DFT results

Within DFT-r2SCAN, tetragonal NbSiAs in P4/nmm, #129 is found to have an E_f of -0.64 eV per atom.